At the r²SCAN level, Rb$_2$(N$_3$)Br (space group I4/mcm, #140) shows an ω$_{max}$(Γ) without LO-TO splitting of 2115 cm⁻¹, a scattering efficiency S of the strongest band at Raman shifts from 120 to 400 cm⁻¹ of 216.5 10⁻⁹ per cm and steradian, a Raman efficiency summed over all non-longitudinal modes between 120 and 400 cm⁻¹ of 430.4 10⁻⁹ per cm and steradian and a fraction of the full spectrum's integrated Raman intensity due to the strongest line from 120 to 400 cm⁻¹ of 43 %.
According to r²SCAN+D3, MgS$_2$ (space group Ibam, #72) has an ω$_{max}$(Γ) without LO-TO splitting of 479 cm⁻¹, a strongest Raman mode frequency of 473 cm⁻¹, a scattering efficiency S of the strongest band at Raman shifts above 50 cm⁻¹ of 3832.5 10⁻⁹ per cm and steradian, a Raman peak area ratio A$_{strongest}$/A$_{total}$ for non-LO modes above 50 cm⁻¹ of 43 % and a total Raman scattering efficiency above 50 cm⁻¹ (excluding LO modes) of 9017.3 10⁻⁹ per cm and steradian.
According to r²SCAN, Be$_5$B (space group P6$_3$/mmc, #194) has an ω$_{max}$(Γ) without LO-TO splitting of 981 cm⁻¹, a lowest optic-mode frequency ω$_{opt}$,min of 180 cm⁻¹ and a phonon ω$_{rms}$ of 518 cm⁻¹.
At the r²SCAN level, Rb$_3$AgPdO$_4$ (space group C2/m, #12) shows an ω$_{max}$(Γ) without LO-TO splitting of 583 cm⁻¹, a position of the strongest IR band of 492 cm⁻¹, a strength of the most intense infrared absorption line normalised to the summed strength of all lines of 56 %, an integrated intensity of the strongest infrared band of 2000 km/mol per formula unit and a total IR intensity per unit volume of 20.28 km/mol per Å³.
According to r²SCAN+rVV10, K$_2$Cd$_3$GeP$_4$ (space group Cm, #8) has an ω$_{max}$(Γ) without LO-TO splitting of 330 cm⁻¹, a lowest optic-mode frequency ω$_{opt}$,min of 46 cm⁻¹ and a ν(K) for oscillation in unison with its own images of 118 cm⁻¹.
According to r²SCAN, Li2Lu4YCu3 (space group P4/mmm) has an ω$_{max}$(Γ) without LO-TO splitting of 354 cm⁻¹, a lowest optic-mode frequency ω$_{opt}$,min of 37 cm⁻¹ and a ν(Y) for oscillation in unison with its own images of 87 cm⁻¹.
According to r²SCAN, AlTaO4 (space group C2/m) has an ω$_{max}$(Γ) without LO-TO splitting of 954 cm⁻¹, a frequency of the most intense Raman mode in the 120–400 cm⁻¹ range of 283 cm⁻¹, a scattering efficiency S of the strongest band at Raman shifts from 120 to 400 cm⁻¹ of 30.5 10⁻⁹ per cm and steradian, a Raman efficiency summed over all non-longitudinal modes between 120 and 400 cm⁻¹ of 106.8 10⁻⁹ per cm and steradian and a fraction of the full spectrum's integrated Raman intensity due to the strongest line from 120 to 400 cm⁻¹ of 6 %.
According to r²SCAN+rVV10, hexagonal La2O2S (space group P-3m1) has an ω$_{max}$(Γ) without LO-TO splitting of 411 cm⁻¹, a frequency of the most intense Raman mode in the 120–400 cm⁻¹ range of 350 cm⁻¹, a scattering efficiency S of the strongest band at Raman shifts from 120 to 400 cm⁻¹ of 274.6 10⁻⁹ per cm and steradian, a Raman efficiency summed over all non-longitudinal modes between 120 and 400 cm⁻¹ of 467.5 10⁻⁹ per cm and steradian and a fraction of the full spectrum's integrated Raman intensity due to the strongest line from 120 to 400 cm⁻¹ of 51 %.